First-principles data

Calculations on Ru on Pt's site in free-standing monolayer 1T-PtSe2 with r2SCAN+rVV10 yield a charge state with the lowest formation energy at midgap E_F of 0.00 e.